First-principles data

formula	symmetry	method	result
PuBr4	C2/m	r²SCAN+rVV10 shifted to the HSE06 gap	n(589 nm) at 42° from the a axis 2.33; n at 589 nm along the indicatrix axis 33° from the crystallographic c axis 2.72; refractive index nb at 589 nm 2.70
Ba5Ga4Se10	Fmm2	r²SCAN+rVV10 shifted to the HSE06 gap	refractive index na at 589 nm 2.65; refractive index nb at 589 nm 2.68; index of refraction along c at a wavelength of 589 nm 2.63
Hg2CrF8	C2/m	r²SCAN+U+rVV10 shifted to the HSE06 gap	n at 589 nm along the indicatrix axis 28° from the crystallographic c axis 1.73; refractive index nb at 589 nm 1.80; n(589 nm) at 21° from the a axis 1.84
KTcBr6Cl	P1	r²SCAN+rVV10 shifted to the HSE06 gap	n(589 nm) at 19° from the a axis 2.21; index of refraction at 49° to the b-axis for a wavelength of 589 nm 2.26; principal refractive index at 589 nm (axis nearly normal to the ab plane) 3.38
Ac2HgF8	C2/m	r²SCAN shifted to the HSE06 gap	n(589 nm) at 45° from the a axis 1.65; refractive index nb at 589 nm 1.66; n at 589 nm along the indicatrix axis 22° from the crystallographic c axis 1.68
RhPO4	Imma	r²SCAN shifted to the HSE06 gap	refractive index na at 589 nm 2.06; refractive index nb at 589 nm 2.11; index of refraction along c at a wavelength of 589 nm 2.09
Cs3AsO3S	P21/m	r²SCAN+rVV10 shifted to the HSE06 gap	refractive index nb at 589 nm 1.79; n at 589 nm along the indicatrix axis 48° from the crystallographic c axis 1.79; n(589 nm) at 40° from the a axis 1.89
Cs2LaCeS4	P2/m	r²SCAN+rVV10 shifted to the HSE06 gap	refractive index at 589 nm normal to the ab plane 2.00; refractive index nb at 589 nm 2.07; refractive index na at 589 nm 2.07